Relaxed structures from a DFT study of these cases, among others:
- the reaction OH(surface) + HF(g) → F(surface) + H2O(g) on hydroxylated α-Al2O3(0001), with 15.3 bridging OH per nm², after replacing 0.7 OH per nm² by F
- the reaction OH(surface) + 1/2 F2(g) → F(surface) + 1/2 O2(g) + 1/2 H2(g) on hydroxylated α-Al2O3(0001), with 15.3 bridging OH per nm², after replacing 0.7 OH per nm² by F
- the reaction OH(surface) + HF(g) → F(surface) + H2O(g) on hydroxylated α-Al2O3(0001), with 15.3 bridging OH per nm², after replacing 5.1 OH per nm² by F
- the reaction OH(surface) + 1/2 F2(g) → F(surface) + 1/2 O2(g) + 1/2 H2(g) on hydroxylated α-Al2O3(0001), with 15.3 bridging OH per nm², after replacing 5.1 OH per nm² by F
- the removal of one surface atom as AlF3(g) on hydroxylated α-Al2O3(0001), with 15.3 bridging OH per nm², after replacing 5.1 OH per nm² by F
- the reaction OH(surface) + HF(g) → F(surface) + H2O(g) on hydroxylated α-Al2O3(0001), with 15.3 bridging OH per nm², after replacing 10.2 OH per nm² by F
- the reaction OH(surface) + 1/2 F2(g) → F(surface) + 1/2 O2(g) + 1/2 H2(g) on hydroxylated α-Al2O3(0001), with 15.3 bridging OH per nm², after replacing 10.2 OH per nm² by F
- the removal of one surface atom as AlF3(g) on hydroxylated α-Al2O3(0001), with 15.3 bridging OH per nm², after replacing 10.2 OH per nm² by F

They can include metastable forms and reference structures, such as a clean host or a free molecule. Learned potentials proposed many of the starting structures, and made any amorphous part.

The surface at one coverage (Al49FH20O83), relaxed in r2SCAN+rVV10 with the first 35 atoms held:
153
Lattice="12.5758 0 0 -6.2879 10.891 0 0 0 27" pbc="T T F"
Al 0.001 0 2
Al 8.085 1.556 2
Al 3.594 3.112 2
Al -0.897 4.668 2
Al 7.187 6.224 2
Al 2.696 7.78 2
Al -1.796 9.335 2
O 11.002 0.59 2.137
O 1.299 1.069 2.137
O 3.871 1.453 2.137
O 6.511 2.146 2.137
O 9.383 2.625 2.137
O -0.621 3.009 2.137
O 2.019 3.702 2.137
O 4.892 4.181 2.137
O 7.464 4.565 2.137
O -2.472 5.258 2.137
O 0.401 5.737 2.137
O 2.972 6.121 2.137
O 5.612 6.814 2.137
O -4.091 7.293 2.137
O -1.519 7.677 2.137
O 1.121 8.369 2.137
O 3.994 8.848 2.137
O 6.565 9.233 2.137
O -3.37 9.925 2.137
O -0.498 10.404 2.137
O 2.074 10.789 2.137
Al 5.391 1.038 3.002
Al 0.899 2.594 3.002
Al 8.984 4.149 3.002
Al 4.492 5.705 3.002
Al 0.001 7.261 3.002
Al -4.491 8.817 3.002
Al 3.594 10.373 3.002
Al 2.696 0.519 3.281
Al 10.78 2.074 3.281
Al 6.288 3.63 3.28
Al 1.797 5.186 3.282
Al -2.694 6.742 3.28
Al 5.39 8.298 3.281
Al 0.899 9.854 3.281
O 4.277 0.067 4.278
O 6.79 0.558 4.281
O 9.598 0.931 4.277
O -0.215 1.622 4.279
O 2.299 2.115 4.281
O 5.106 2.489 4.279
O 7.869 3.176 4.278
O 10.383 3.669 4.28
O 0.614 4.045 4.28
O 3.377 4.734 4.28
O 5.89 5.225 4.278
O 8.698 5.599 4.274
O -1.113 6.289 4.278
O 1.4 6.78 4.282
O 4.207 7.155 4.279
O 6.972 7.845 4.278
O -3.091 8.337 4.28
O -0.283 8.712 4.276
O 2.48 9.4 4.279
O 4.994 9.892 4.28
O -4.776 10.267 4.277
Al 8.088 1.555 5.15
Al 7.187 6.223 5.143
Al -1.792 9.339 5.149
Al 0.002 0.002 5.15
Al 3.594 3.114 5.152
Al -0.898 4.67 5.153
Al 2.697 7.781 5.153
Al 5.392 1.036 5.612
Al 0.899 2.592 5.613
Al 8.983 4.143 5.607
Al 4.491 5.704 5.613
Al 0.006 7.258 5.61
Al -4.488 8.815 5.611
Al 3.595 10.367 5.612
O 8.366 0.111 6.466
O 11.188 0.477 6.464
O 1.108 0.956 6.462
O 3.877 1.671 6.47
O 6.696 2.038 6.468
O 9.192 2.509 6.461
O -0.618 3.225 6.468
O 2.201 3.594 6.469
O 4.7 4.071 6.466
O 7.465 4.779 6.458
O -2.294 5.147 6.461
O 0.199 5.627 6.473
O 2.975 6.335 6.471
O 5.799 6.705 6.464
O 8.297 7.174 6.46
O -1.509 7.893 6.46
O 1.307 8.26 6.465
O 3.804 8.733 6.465
O 6.573 9.446 6.467
O -3.185 9.819 6.461
O -0.69 10.292 6.463
Al 2.698 0.521 7.388
Al 10.784 2.068 7.383
Al 6.293 3.635 7.383
Al 1.791 5.188 7.394
Al -2.683 6.755 7.369
Al 5.395 8.299 7.393
Al 0.899 9.854 7.388
Al 8.08 1.526 7.721
Al 3.59 3.087 7.725
Al -0.919 4.636 7.728
Al 7.187 6.203 7.706
Al 2.693 7.748 7.725
Al -1.808 9.305 7.722
Al 6.287 10.859 7.723
F 8.712 5.809 8.54
O 6.964 0.42 8.629
O 9.623 1.109 8.603
O -0.361 1.541 8.565
O 2.475 1.976 8.63
O 5.139 2.685 8.61
O 7.741 3.112 8.566
O 10.545 3.515 8.624
H 9.618 3.803 8.643
O 0.626 4.238 8.617
O 3.225 4.655 8.574
O 6.097 5.091 8.629
O -1.327 6.184 8.588
O 1.569 6.646 8.631
O 4.239 7.338 8.609
O 6.838 7.761 8.557
O -2.92 8.18 8.6
O -0.26 8.89 8.601
O 2.332 9.32 8.569
O 5.17 9.752 8.628
H 4.261 10.095 8.649
O -4.747 10.457 8.61
O -2.159 10.876 8.571
H 6.052 0.758 8.653
H 1.566 2.319 8.653
H 5.194 5.45 8.669
H 0.666 7.005 8.661
H -3.837 8.492 8.659
H 1.587 0.047 9.439
H 9.676 1.575 9.44
H 5.184 3.163 9.441
H 0.666 4.73 9.441
H 4.298 7.811 9.443
H -0.216 9.345 9.444
H -0.664 1.565 9.472
H 7.425 3.127 9.47
H 2.913 4.661 9.478
H -1.731 6.185 9.457
H 6.594 7.769 9.481
H 2.03 9.341 9.476
H -2.473 10.882 9.475

The surface at one coverage (Al49F7H14O77), relaxed in r2SCAN+rVV10 with the first 35 atoms held:
147
Lattice="12.5758 0 0 -6.2879 10.891 0 0 0 27" pbc="T T F"
Al 0.001 0 2
Al 8.085 1.556 2
Al 3.594 3.112 2
Al -0.897 4.668 2
Al 7.187 6.224 2
Al 2.696 7.78 2
Al -1.796 9.335 2
O 11.002 0.59 2.137
O 1.299 1.069 2.137
O 3.871 1.453 2.137
O 6.511 2.146 2.137
O 9.383 2.625 2.137
O -0.621 3.009 2.137
O 2.019 3.702 2.137
O 4.892 4.181 2.137
O 7.464 4.565 2.137
O -2.472 5.258 2.137
O 0.401 5.737 2.137
O 2.972 6.121 2.137
O 5.612 6.814 2.137
O -4.091 7.293 2.137
O -1.519 7.677 2.137
O 1.121 8.369 2.137
O 3.994 8.848 2.137
O 6.565 9.233 2.137
O -3.37 9.925 2.137
O -0.498 10.404 2.137
O 2.074 10.789 2.137
Al 5.391 1.038 3.002
Al 0.899 2.594 3.002
Al 8.984 4.149 3.002
Al 4.492 5.705 3.002
Al 0.001 7.261 3.002
Al -4.491 8.817 3.002
Al 3.594 10.373 3.002
Al 2.695 0.519 3.281
Al 10.78 2.075 3.281
Al 6.288 3.63 3.281
Al 1.797 5.186 3.281
Al -2.694 6.742 3.281
Al 5.39 8.298 3.281
Al 0.899 9.854 3.281
O 4.277 0.066 4.279
O 6.788 0.557 4.281
O 9.597 0.933 4.277
O -0.215 1.621 4.279
O 2.297 2.113 4.281
O 5.105 2.489 4.277
O 7.87 3.177 4.279
O 10.382 3.669 4.281
O 0.614 4.045 4.277
O 3.378 4.733 4.279
O 5.89 5.225 4.281
O 8.698 5.601 4.277
O -1.113 6.289 4.279
O 1.399 6.78 4.281
O 4.207 7.157 4.277
O 6.972 7.845 4.279
O -3.093 8.336 4.281
O -0.284 8.713 4.277
O 2.48 9.401 4.279
O 4.992 9.892 4.281
O -4.776 10.268 4.277
Al 0.001 0.001 5.15
Al 8.086 1.557 5.15
Al 3.595 3.113 5.15
Al -0.897 4.668 5.15
Al 7.188 6.224 5.149
Al 2.696 7.78 5.149
Al -1.795 9.336 5.149
Al 5.391 1.035 5.612
Al 0.9 2.591 5.612
Al 8.984 4.147 5.612
Al 4.493 5.703 5.612
Al 0.001 7.259 5.612
Al -4.49 8.814 5.612
Al 3.594 10.37 5.612
O 8.365 0.114 6.46
O 11.184 0.485 6.461
O 1.103 0.957 6.473
O 3.874 1.67 6.46
O 6.693 2.041 6.46
O 9.188 2.513 6.473
O -0.618 3.226 6.46
O 2.201 3.596 6.46
O 4.696 4.069 6.473
O 7.467 4.782 6.46
O -2.29 5.152 6.46
O 0.205 5.625 6.473
O 2.975 6.338 6.459
O 5.794 6.708 6.46
O 8.29 7.181 6.473
O -1.516 7.893 6.459
O 1.303 8.264 6.461
O 3.798 8.736 6.473
O 6.569 9.449 6.46
O -3.188 9.82 6.461
O -0.693 10.292 6.473
Al 2.705 0.527 7.379
Al 10.789 2.083 7.379
Al 6.298 3.639 7.378
Al 1.807 5.195 7.379
Al -2.685 6.751 7.379
Al 5.4 8.306 7.379
Al 0.908 9.862 7.379
Al 8.07 1.534 7.722
Al 3.578 3.089 7.722
Al -0.913 4.645 7.722
Al 7.171 6.201 7.722
Al 2.68 7.757 7.722
Al -1.811 9.313 7.722
Al 6.273 10.869 7.722
F 9.61 1.144 8.536
F 5.119 2.7 8.536
F 0.628 4.255 8.536
F 8.712 5.811 8.536
F 4.221 7.367 8.536
F -0.271 8.923 8.536
F -4.762 10.479 8.536
O 6.99 0.394 8.609
O -0.395 1.523 8.578
O 2.498 1.95 8.609
O 7.69 3.079 8.578
O -1.993 3.506 8.609
O 3.198 4.635 8.578
O 6.091 5.062 8.609
O -1.293 6.191 8.578
O 1.6 6.618 8.609
O 6.791 7.747 8.578
O -2.891 8.173 8.609
O 2.3 9.303 8.578
O 5.193 9.729 8.609
O -2.191 10.859 8.578
H 6.069 0.667 8.731
H 1.578 2.223 8.731
H 9.663 3.779 8.732
H 5.171 5.335 8.731
H 0.68 6.891 8.731
H -3.812 8.447 8.731
H 4.273 10.002 8.731
H -0.736 1.528 9.475
H 7.348 3.084 9.475
H 2.857 4.64 9.475
H -1.634 6.196 9.475
H 6.451 7.751 9.475
H 1.959 9.307 9.475
H -2.532 10.863 9.475

The surface at one coverage (Al49F14H7O70), relaxed in r2SCAN+rVV10 with the first 35 atoms held:
140
Lattice="12.5758 0 0 -6.2879 10.891 0 0 0 27" pbc="T T F"
Al 0.001 0 2
Al 8.085 1.556 2
Al 3.594 3.112 2
Al -0.897 4.668 2
Al 7.187 6.224 2
Al 2.696 7.78 2
Al -1.796 9.335 2
O 11.002 0.59 2.137
O 1.299 1.069 2.137
O 3.871 1.453 2.137
O 6.511 2.146 2.137
O 9.383 2.625 2.137
O -0.621 3.009 2.137
O 2.019 3.702 2.137
O 4.892 4.181 2.137
O 7.464 4.565 2.137
O -2.472 5.258 2.137
O 0.401 5.737 2.137
O 2.972 6.121 2.137
O 5.612 6.814 2.137
O -4.091 7.293 2.137
O -1.519 7.677 2.137
O 1.121 8.369 2.137
O 3.994 8.848 2.137
O 6.565 9.233 2.137
O -3.37 9.925 2.137
O -0.498 10.404 2.137
O 2.074 10.789 2.137
Al 5.391 1.038 3.002
Al 0.899 2.594 3.002
Al 8.984 4.149 3.002
Al 4.492 5.705 3.002
Al 0.001 7.261 3.002
Al -4.491 8.817 3.002
Al 3.594 10.373 3.002
Al 2.695 0.519 3.28
Al 10.78 2.075 3.28
Al 6.288 3.631 3.28
Al 1.797 5.187 3.28
Al -2.694 6.742 3.28
Al 5.39 8.298 3.28
Al 0.899 9.854 3.28
O 4.275 0.066 4.281
O 6.789 0.559 4.278
O 9.597 0.932 4.277
O -0.216 1.622 4.281
O 2.298 2.115 4.278
O 5.106 2.488 4.277
O 7.868 3.178 4.281
O 10.382 3.671 4.278
O 0.614 4.044 4.277
O 3.377 4.733 4.281
O 5.891 5.227 4.278
O 8.699 5.6 4.277
O -1.115 6.289 4.281
O 1.399 6.783 4.278
O 4.208 7.155 4.277
O 6.97 7.845 4.281
O -3.092 8.338 4.278
O -0.284 8.711 4.277
O 2.478 9.401 4.281
O 4.992 9.894 4.278
O -4.775 10.267 4.277
Al 8.087 1.555 5.146
Al 3.595 3.11 5.146
Al -0.896 4.666 5.146
Al 7.188 6.222 5.146
Al 2.697 7.778 5.146
Al -1.794 9.334 5.146
Al -6.286 10.89 5.146
Al 5.387 1.037 5.616
Al 0.896 2.592 5.616
Al 8.98 4.148 5.616
Al 4.489 5.704 5.616
Al -0.002 7.26 5.616
Al -4.494 8.816 5.616
Al 3.591 10.372 5.616
O 8.36 0.122 6.464
O 11.18 0.481 6.468
O 1.117 0.962 6.463
O 3.868 1.678 6.464
O 6.688 2.036 6.468
O 9.201 2.518 6.463
O -0.623 3.234 6.464
O 2.197 3.592 6.468
O 4.71 4.074 6.463
O 7.462 4.79 6.464
O -2.295 5.148 6.468
O 0.219 5.629 6.463
O 2.97 6.346 6.464
O 5.79 6.704 6.468
O 8.303 7.185 6.463
O -1.521 7.901 6.464
O 1.299 8.26 6.468
O 3.812 8.741 6.463
O 6.563 9.457 6.464
O -3.193 9.816 6.468
O -0.68 10.297 6.463
Al 2.703 0.517 7.386
Al 10.787 2.072 7.386
Al 6.296 3.628 7.386
Al 1.805 5.184 7.386
Al -2.687 6.74 7.386
Al 5.398 8.296 7.386
Al 0.906 9.852 7.386
Al 12.56 0.016 7.708
Al 8.069 1.571 7.708
Al 3.578 3.127 7.708
Al -0.914 4.683 7.708
Al 7.171 6.239 7.708
Al 2.679 7.795 7.708
Al -1.812 9.351 7.708
F 6.99 0.419 8.526
F 9.578 1.19 8.538
F 2.498 1.975 8.526
F 5.087 2.746 8.538
F -1.993 3.531 8.526
F 0.595 4.301 8.538
F 6.092 5.087 8.526
F 8.68 5.857 8.538
F 1.6 6.643 8.526
F 4.188 7.413 8.538
F -2.891 8.199 8.526
F -0.303 8.969 8.538
F 5.193 9.755 8.526
F -4.794 10.525 8.538
O -0.496 1.482 8.598
O 7.588 3.038 8.598
O 3.097 4.594 8.598
O -1.395 6.15 8.598
O 6.69 7.706 8.598
O 2.198 9.261 8.598
O -2.293 10.817 8.598
H 4.648 0.526 8.969
H 0.157 2.081 8.969
H 8.241 3.637 8.969
H 3.75 5.193 8.969
H -0.741 6.749 8.968
H 7.343 8.305 8.969
H 2.852 9.861 8.969

The surface at one coverage (Al49F21O63), relaxed in r2SCAN+rVV10 with the first 35 atoms held:
133
Lattice="12.5758 0 0 -6.2879 10.891 0 0 0 27" pbc="T T F"
Al 0.001 0 2
Al 8.085 1.556 2
Al 3.594 3.112 2
Al -0.897 4.668 2
Al 7.187 6.224 2
Al 2.696 7.78 2
Al -1.796 9.335 2
O 11.002 0.59 2.137
O 1.299 1.069 2.137
O 3.871 1.453 2.137
O 6.511 2.146 2.137
O 9.383 2.625 2.137
O -0.621 3.009 2.137
O 2.019 3.702 2.137
O 4.892 4.181 2.137
O 7.464 4.565 2.137
O -2.472 5.258 2.137
O 0.401 5.737 2.137
O 2.972 6.121 2.137
O 5.612 6.814 2.137
O -4.091 7.293 2.137
O -1.519 7.677 2.137
O 1.121 8.369 2.137
O 3.994 8.848 2.137
O 6.565 9.233 2.137
O -3.37 9.925 2.137
O -0.498 10.404 2.137
O 2.074 10.789 2.137
Al 5.391 1.038 3.002
Al 0.899 2.594 3.002
Al 8.984 4.149 3.002
Al 4.492 5.705 3.002
Al 0.001 7.261 3.002
Al -4.491 8.817 3.002
Al 3.594 10.373 3.002
Al 2.696 0.519 3.28
Al 10.78 2.075 3.28
Al 6.289 3.631 3.28
Al 1.797 5.186 3.28
Al -2.694 6.742 3.28
Al 5.391 8.298 3.28
Al 0.899 9.854 3.28
O 4.276 0.066 4.278
O 6.79 0.558 4.278
O 9.598 0.933 4.278
O -0.216 1.621 4.278
O 2.298 2.114 4.278
O 5.106 2.489 4.278
O 7.869 3.177 4.278
O 10.383 3.67 4.278
O 0.615 4.045 4.278
O 3.378 4.733 4.278
O 5.891 5.226 4.278
O 8.699 5.601 4.278
O -1.114 6.289 4.278
O 1.4 6.781 4.278
O 4.208 7.157 4.278
O 6.971 7.845 4.278
O -3.091 8.337 4.278
O -0.283 8.712 4.278
O 2.479 9.401 4.278
O 4.993 9.893 4.278
O -4.775 10.268 4.278
Al 0.001 0 5.145
Al 8.086 1.556 5.145
Al 3.594 3.112 5.145
Al -0.897 4.668 5.145
Al 7.187 6.224 5.145
Al 2.696 7.78 5.145
Al -1.795 9.335 5.145
Al 5.391 1.037 5.616
Al 0.899 2.593 5.616
Al 8.984 4.149 5.616
Al 4.493 5.705 5.616
Al 0.001 7.261 5.616
Al -4.49 8.817 5.616
Al 3.594 10.373 5.616
O 8.367 0.113 6.465
O 11.186 0.478 6.465
O 1.11 0.965 6.465
O 3.876 1.669 6.465
O 6.695 2.034 6.465
O 9.195 2.521 6.465
O -0.616 3.224 6.465
O 2.204 3.59 6.465
O 4.703 4.077 6.465
O 7.468 4.78 6.465
O -2.288 5.146 6.465
O 0.212 5.633 6.465
O 2.977 6.336 6.465
O 5.797 6.702 6.465
O 8.296 7.189 6.465
O -1.514 7.892 6.465
O 1.305 8.257 6.465
O 3.805 8.745 6.465
O 6.57 9.448 6.465
O -3.186 9.813 6.465
O -0.686 10.3 6.465
Al 2.696 0.519 7.377
Al 10.78 2.075 7.377
Al 6.289 3.631 7.377
Al 1.798 5.186 7.377
Al -2.694 6.742 7.377
Al 5.391 8.298 7.377
Al 0.899 9.854 7.377
Al 0.001 0 7.711
Al 8.085 1.556 7.711
Al 3.594 3.112 7.711
Al -0.897 4.668 7.711
Al 7.187 6.224 7.711
Al 2.696 7.779 7.711
Al -1.795 9.335 7.711
F 7.056 0.398 8.533
F 9.603 1.243 8.533
F -0.487 1.471 8.534
F 2.565 1.954 8.534
F 5.112 2.799 8.533
F 7.598 3.026 8.534
F -1.927 3.51 8.533
F 0.62 4.355 8.533
F 3.106 4.582 8.534
F 6.158 5.066 8.533
F 8.705 5.911 8.533
F -1.385 6.138 8.533
F 1.667 6.622 8.534
F 4.213 7.467 8.533
F 6.699 7.694 8.534
F -2.825 8.178 8.533
F -0.278 9.023 8.533
F 2.208 9.25 8.534
F 5.259 9.733 8.533
F -4.769 10.578 8.533
F -2.283 10.806 8.533
